Within TM, a (101) film of CaCl2 (about 14 Å thick) is found to have an E_vac − E_CBM of 2.06 eV. Within GGA-PBEsol, a neutral vacant Na site in sodium strontium orthoborate [#14] (calculated in a cell of 48 atoms) is found to have a total spin magnetic moment of the cell of 0.999 μ_B and a largest local magnetic moment (spin contribution) of 0.049 μ_B. Within r²SCAN, Cu1 P2 Zr1 [#129] is found to have a cell parameter a of 3.593 Å, a c of 9.338 Å, a density ρ of 5.969 g cm⁻³, a mean nearest-neighbor separation of 2.517 Å and a separation of the closest pair of atoms of 2.408 Å. Within PBEsol+DMFT, a Zn-on-Mg substitution in Ca1 Mg2 Pd9 [#123] (on 1 of 4 sublattice sites) is found to have a maximum long-time d-shell magnetic moment in the paramagnetic phase of 0.052 μ_B and an instantaneous d-shell moment (maximum over sites) of 0.577 μ_B. Within r²SCAN, a Mn-on-Ti substitution in Nb3 S6 Ti1 [#182] (on 1 of 4 sublattice sites) is found to have an electronic DOS in a window of about ±0.4 eV centered on the Fermi energy of 0.294 states/eV per atom, a spin polarization ratio near the Fermi energy of 71.27 %, a total spin magnetic moment of the cell of 7.346 μ_B and a largest local magnetic moment (spin contribution) of 4.306 μ_B. The (001) surface plane of Ag8 Cu1 [#2] (slab thickness = 12.2 Å) was studied in PET-MAD-S 1.6 (machine-learned potential), where its specific surface energy equals 1.11 J m⁻². A neutral Rh-on-Zn antisite in B2 Rh5 Sc2 Zn1 [#127] (calculated in a cell of 40 atoms) was studied in GGA-PBEsol, where its electronic DOS in a window of about ±0.4 eV centered on the Fermi energy equals 0.477 states/eV per atom. Within BLYP, the (010) surface plane of Ga1 In1 Sr1 Zn2 [#44] (slab thickness = 8.7 Å) is found to have a calculated energy gap of 0.00 eV. A neutral vacant Al site (site 4 of 5) in Ag1 Al7 La2 [#99] (40-atom supercell, referenced to the pure elements) was studied in r²SCAN, where its ΔE_f equals 1.09 eV. Within B3LYP, a Zn-on-Pb substitution in pyrite-type plumbic oxide (on 1 of 8 sublattice sites) (remark: doubtful: the moment doesn't fit the electron count, so bands are partly filled on this k-mesh) is found to have a calculated occupied-unoccupied gap of 0.000 eV, a total spin magnetic moment of the cell of 2.25 μ_B and a largest local magnetic moment (spin contribution) of 0.361 μ_B. LaScZnIn [P42/mmc] was studied in HISS, where its calculated energy gap equals 0.00 eV. V2CdBr6 [C2/m] was studied in rev-vdW-DF2, where its net magnetization equals 0.67 Bohr magnetons per atom. Within SevenNet-l3i5 (machine-learned potential), Fe1 Ru1 Si1 [#63] is found to have an average volume per atom of 12.4 Å^3/atom. Within GGA-PBEsol, V substituting for Sn in NiAs-type SnCu [P63/mmc] (1 in 16) is found to have an electronic DOS in a window of about ±0.4 eV centered on the Fermi energy of 0.407 states/eV per atom, a spin polarization ratio near the Fermi energy of 15.16 %, a total spin magnetic moment of the cell of 2.931 μ_B and a largest local magnetic moment (spin contribution) of 2.413 μ_B. Pd substituting for Sc in rock-salt ScSe [Fm-3m] (1 in 16) was studied in MS-PBEl, where its electronic DOS in a window of about ±0.4 eV centered on the Fermi energy equals 0.561 states/eV per atom. Within r2SCAN+rVV10, a Ni-on-Ti substitution in B2 TiRu (on 1 of 16 sublattice sites) is found to have an electronic DOS in a window of about ±0.4 eV centered on the Fermi energy of 0.355 states/eV per atom, a spin polarization ratio near the Fermi energy of -20.57 %, a total spin magnetic moment of the cell of 2.201 μ_B and a largest local magnetic moment (spin contribution) of 1.054 μ_B.